First-principles data

With GGA-PBEsol, we obtain for orthorhombic zinc gallium oxide (ZnGa2O4) (Cmcm, no. 63) an enthalpy of formation of -1.70 eV per atom.
Calculations on GaB3P4 (Cm) with PET-OMAD-S (machine-learned potential) yield an enthalpy of formation of -0.23 eV per atom.
With DFT-LDA, we obtain for orthorhombic zinc mercury telluride (Zn2HgTe3) (I212121, no. 24) an enthalpy of formation of -0.21 eV per atom.
With r2SCAN+SOC, we obtain for trigonal Hg2Cd2STe3 (P3m1, no. 156) an enthalpy of formation of -0.38 eV per atom.
Calculations on rhombohedral Y2MgSiO6 (R-3, no. 148) with HSE yield an enthalpy of formation of -3.28 eV per atom.
With GGA-PBEsol, we obtain for monoclinic Ti4BO (P2/m, no. 10) an enthalpy of formation of -1.11 eV per atom.
With TM, we obtain for tetragonal tantalum vanadium cobalt antimonide (TaVCo2Sb2) (P-4m2, no. 115) an enthalpy of formation of -0.24 eV per atom.
Calculations on orthorhombic intermetallic TiNbAl6 (Cmmm, no. 65) with r²SCAN yield an enthalpy of formation of -0.46 eV per atom.
Calculations on trigonal indium gallium aluminum nitride (InGaAlN3) (P3m1, no. 156) with PET-OMat-S (machine-learned potential) yield an enthalpy of formation of -0.55 eV per atom.
With GAM, we obtain for Lu3Y2GaN6 (P-6m2) (remark: doubtful: it includes the strain energy of another functional's geometry) an enthalpy of formation of -0.79 eV per atom.
Calculations on tetragonal intermetallic Ti4RhPd (P4/mmm, no. 123) with MACE-MPA-0 (machine-learned potential) yield an enthalpy of formation of -0.55 eV per atom.
With HSE, we obtain for hexagonal thallium aluminum oxide (TlAlO2) (P63/mmc, no. 194) (remark: doubtful: it includes the strain energy of another functional's geometry) an enthalpy of formation of -1.98 eV per atom.